Mg2ZnCdPt2O8 in Imm2, #44, under uniaxial strain of -1% in the [010] direction
functional: DFT-r2SCAN
calculated VBM–CBM gap: 1.4 eV

Ba3CdO4 in Cmmm, on the lattice of Ba3SrO4
functional: DFT-PBEsol
frequency of the lowest Γ-point optical mode (negative values denote imaginary frequencies): -123.0 cm-1
average electronic part of the relative permittivity: 5.069
directionally averaged long-wavelength refractive index: 2.252

AlBN2 in R3m, #160, under uniaxial strain of -1.5% in the [0001] direction
functional: DFT-PBEsol
remark: without LO-TO splitting
highest optical phonon frequency at Γ: 1178 cm-1

Ca4PdPtAu2P4 in Imm2, #44
functional: PET-OMat-S (machine-learned potential)
bulk modulus K: 76 GPa

GeRu2O6 in P-31m, #162
functional: SCAN
remark: doubtful: the run may have ended in a false, metastable or unconverged electronic or spin state
N(E) within ~0.2 eV of EF: 0.809 states/eV per atom
max. atomic spin moment ms: 0.000 μ_B

NaCaAsO4 in I-4
functional: PET-OMat-S+D3(BJ) (machine-learned potential)
elastic stiffness constant C44: 10.55 GPa
Hill-averaged Poisson ratio: 0.376
polycrystalline longitudinal elastic wave velocity vl: 4.380 km s⁻¹
polycrystalline transverse sound velocity: 1.951 km s⁻¹
Debye temperature from elastic constants: 252.1 K

Pb2SiGe3 in Cm, #8, under an applied pressure of 4 GPa
functional: DFT-r2SCAN
frequency of the lowest Γ-point optical mode (negative values denote imaginary frequencies): 36.75 cm-1

2H-silver, strained +1.5% in shear between [11-20] and [0001]
functional: SCC-DFTB (tight binding)
remark: without LO-TO splitting
highest optical phonon frequency at Γ: 108 cm-1

BePbGe2P4 in I-4, #82, fixed BeCdGe2P4 cell
functional: DFT-HSE06
remark: without LO-TO splitting
highest optical phonon frequency at Γ: 538 cm-1

WMoRh2 in P4/mmm, #123
functional: DFT-HSE06
bulk modulus K: 318 GPa

Cu2Al2SeSTe2 in C2, #5, under uniaxial strain of +3% in the [010] direction
functional: SevenNet-0+D3(BJ) (machine-learned potential)
strain energy Es: 2.395 meV atom⁻¹
uniaxial stress σ (positive in tension): 1.176 GPa

InGa4P2As3 in R3m, #160, under an applied pressure of 2 GPa
functional: DFT-HSE06
mean atomic volume: 22 Å3/atom